K₂NaTcO₄ [I4̄, tetragonal] by r²SCAN shifted to the HSE06 gap => index of refraction at 589 nm for light polarized perpendicular to the c-axis 2.06, refractive index for 589 nm light polarised parallel to the c-axis 1.95
V3(PO4)2 [P21/c] by r²SCAN+U shifted to the HSE06 gap => refractive index at 59° from [001] at a wavelength of 589 nm 1.71, refractive index at 589 nm in a direction 24° from the a axis 1.75, n_b(589 nm) 1.75
C₁₅H₉F₅N₂O₃ [P1̄, triclinic] by r²SCAN+rVV10 shifted to the HSE06 gap => refractive index at 589 nm in a direction 36° from the a axis 1.67, refractive index at 29° from [001] at a wavelength of 589 nm 1.75, n (λ = 589 nm, E at 22° to b) 2.02
Er₂Be₂GeO₇ [P4̄2₁m, tetragonal] by r²SCAN shifted to the HSE06 gap => index of refraction at 589 nm for light polarized perpendicular to the c-axis 1.86, refractive index for 589 nm light polarised parallel to the c-axis 1.83
C₁₄H₁₈O₃ [P2₁, monoclinic] by r²SCAN+rVV10 shifted to the HSE06 gap => n_b(589 nm) 1.59, 589 nm index of refraction with vibration direction nearly normal to (001) 1.75, refractive index at 589 nm in a direction 4° from the a axis 1.81
C₁₁H₁₁BrS₃Si [P1̄, triclinic] by r²SCAN+rVV10 shifted to the HSE06 gap => refractive index at 46° from [001] at a wavelength of 589 nm 1.63, refractive index at 589 nm in a direction 33° from the a axis 2.01, n (λ = 589 nm, E at 37° to b) 2.09
C2H9AsN4O4S [P-1] by r²SCAN+rVV10 shifted to the HSE06 gap => refractive index at 589 nm in a direction 44° from the a axis 1.56, n (λ = 589 nm, E at 32° to b) 1.80, refractive index at 48° from [001] at a wavelength of 589 nm 1.84
V₉O₂₂ [P2₁, monoclinic] by r²SCAN+U shifted to the HSE06 gap => n_b(589 nm) 2.22, refractive index at 589 nm in a direction 20° from the a axis 2.42, refractive index at 19° from [001] at a wavelength of 589 nm 2.50
C₁₀H₂₁NO₇ [P2₁, monoclinic] by r²SCAN+rVV10 shifted to the HSE06 gap => refractive index at 589 nm in a direction 38° from the a axis 1.54, refractive index at 38° from [001] at a wavelength of 589 nm 1.59, n_b(589 nm) 1.60
Bi₂Hg₃S₂Cl₈ [C2/m, monoclinic] by r²SCAN shifted to the HSE06 gap+SOC => refractive index at 589 nm normal to the ab plane 2.30, n_b(589 nm) 2.39, n_a(589 nm) 2.40
C6H13Cl2Fe2NO11 [Cc] by r²SCAN+U+rVV10 shifted to the HSE06 gap => n_a(589 nm) 1.65, n_b(589 nm) 1.70, refractive index at 589 nm normal to the ab plane 1.70
FrKBr2 [R-3m] by r²SCAN+rVV10 shifted to the HSE06 gap => index of refraction at 589 nm for light polarized perpendicular to the c-axis 1.67, refractive index for 589 nm light polarised parallel to the c-axis 1.68
KHgSbBr6 [P312] by r²SCAN+rVV10 shifted to the HSE06 gap => index of refraction at 589 nm for light polarized perpendicular to the c-axis 2.21, refractive index for 589 nm light polarised parallel to the c-axis 2.18
MnTaO₃F [P1̄, triclinic] by r²SCAN+U shifted to the HSE06 gap => RI (λ = 589 nm, close to the ac-plane normal) 1.88, n_a(589 nm) 1.91, refractive index at 6° from [001] at a wavelength of 589 nm 2.03
AgGeSbO₅ [C2/c, monoclinic] by r²SCAN shifted to the HSE06 gap => refractive index at 7° from [001] at a wavelength of 589 nm 1.93, n_b(589 nm) 1.97, refractive index n for 589 nm light polarised nearly normal to the b–c plane 1.97
RaEuCuFeO₅ [P4mm, tetragonal] by r²SCAN+U shifted to the HSE06 gap => index of refraction at 589 nm for light polarized perpendicular to the c-axis 2.44, refractive index for 589 nm light polarised parallel to the c-axis 2.10